NaAlS₂ (I4/mcm, tetragonal) | HSE | computed direct gap Eg^dir 4.66 eV
Na₃VO₄ (P6₃mc, hexagonal) | HSE | computed direct gap Eg^dir 5.77 eV